With r2SCAN on HSE06 geometries, we obtain for Zr on Hf's site next to interstitial Cu in monoclinic HfO2 [P21/c] (charge 0, spin 1/2, about C1 symmetry, nucleus: O with 3 Hf at 2.12 to 2.22 Å and 1 Zr at 2.32 Å, 2.32 Å from the atom with the most spin) (remark: this charge is never the stable one) an e²qQ/h for ¹⁷O of -0.51 MHz and a local spin population from Voronoi analysis of 0.057 electrons.
With PBEsol on HSE06 geometries, we obtain for a pair made of a Si substitutional on Al and a La substitutional on Al in alpha-alumina (charge 0, spin 1/2, about C1 symmetry, nucleus: O with 1 Si at 1.69 Å and 3 Al at 1.89 to 2.10 Å, 1.69 Å from the atom with the most spin) (remark: this charge is never the stable one; the sign means little, as η is near 1) an e²qQ/h for ¹⁷O of -2.84 MHz.
With r2SCAN on HSE06 geometries, we obtain for a pair made of a Hf substitutional on Zr and a C substitutional on O in baddeleyite (zirconia) (charge +3, spin 1/2, on the O site with 3 Zr at a mean 2.09 Å, about C1 symmetry, nucleus: O with 1 C at 1.39 Å and 3 Zr at 2.21 to 2.63 Å, 1.39 Å from the atom with the most spin) an e²qQ/h for ¹⁷O of -7.78 MHz and a local spin population from Voronoi analysis of 0.091 electrons.
Calculations on a pair made of a Li substitutional on Ga and a F substitutional on O in beta-gallium oxide (charge +1, spin 1, on the Ga site with 4 O at a mean 1.84 Å and the O site with 3 Ga at a mean 1.91 Å, about Cs symmetry, nucleus: O with 3 Ga at 1.85 to 2.00 Å, 2.48 Å from the atom with the most spin, mean of 2 alike) with r2SCAN on HSE06 geometries yield an e²qQ/h for ¹⁷O of 2.48 MHz and a local spin population from Voronoi analysis of 0.173 electrons.
With r2SCAN on HSE06 geometries, we obtain for W on Hf's site in HfZrO4 [Pc] (polar orthorhombic phase, Hf and Zr in alternate (001) planes, charge -2, spin 1, about C1 symmetry, nucleus: O with 2 Zr at 1.99 to 2.10 Å and 1 W at 2.07 Å, 2.07 Å from the atom with the most spin) (remark: this charge is never the stable one; the sign means little, as η is near 1) an e²qQ/h for ¹⁷O of -1.87 MHz.